First-principles data

Q: What does DFT-HSE06 give for TlKI2 [R3m] (+1.5% uniaxial strain along [11-20])?
A: The computed Eg^dir is 3.616 eV, the strain-induced change in total energy is 0.332 meV atom⁻¹ and the uniaxial stress (+ tensile, − compressive) is 0.154 GPa.

Q: What does DFT-HSE06 give for InRb3H6 [Fm-3m] (on the lattice of Rb3RhH6)?
A: The computed Eg^dir is 3.978 eV.

Q: What does HSE12 give for SnHfZn2Mg2O8 [C2/m]?
A: The computed Eg^dir is 4.935 eV.

Task: estimate the B3LYP result for AlBP2 [P-4m2] (+1% biaxial strain in the (001) plane).
Answer: computed Eg^dir 2.236 eV